Simulation summary

Crystal & Case & Theory & Remark & Result \\
\hline
SiO2 with an amorphous structure & one triplet O2 molecule, at the critical doorway of a single cell, a ring made of 7 Si and 7 O, centred 2.1 Å from the nearest atom in the unperturbed glass structure, O–O closest approach of 2.59 Å & rev-vdW-DF2 on r²SCAN+rVV10 geometries & not checked against measurements; a learned potential made the glass; the search can miss sites where the gas takes an electron or reacts & activation energy of permeability (peak of the lowest-barrier path across the glass, gas-phase reference) 0.60 eV; migration barrier from the lowest-energy site to the highest saddle point on the most favorable path through the glass 0.85 eV \\
borosilicate glass (Si30B8O72 model, Si:B = 15:4) & one Ar atom, passing through a ring of 7 Si, 1 B and 8 O at one periodic cell's bottleneck, centred 1.94 Å from the nearest atom of the undisturbed structure, closest contact 2.65 Å between Ar of the gas and O of the glass & rev-vdW-DF2 on r²SCAN+rVV10 geometries & not checked against measurements; the glass is a bond-switching model & activation energy of permeability (peak of the lowest-barrier path across the glass, gas-phase reference) 1.35 eV; migration barrier from the lowest-energy site to the highest saddle point on the most favorable path through the glass 1.58 eV \\
sp²-bonded amorphous phase of BN & one N2 molecule & r²SCAN on r²SCAN+rVV10 geometries & not checked against measurements; the glass is a bond-switching model; for the intact gas, which may also react with the glass; may be too low, as a cell with no path isn't counted & 3-cell median of the bottleneck energy on the easiest permeation path through the glass, relative to the permeant in vacuum 1.91 eV; activation energy for diffusion, from the most stable site to the top of the easiest path through the glass (median of 3 cells) 1.54 eV \\
amorphous SiO2 containing one OH for every six silicon atoms (simulated as Si36O75H6) & one He atom & PBE0-D3(BJ) on r²SCAN+rVV10 geometries & not checked against measurements; the glass is a bond-switching model & 5-cell median of the bottleneck energy on the easiest permeation path through the glass, relative to the permeant in vacuum 0.22 eV; activation energy for diffusion, from the most stable site to the top of the easiest path through the glass (median of 5 cells) 0.28 eV \\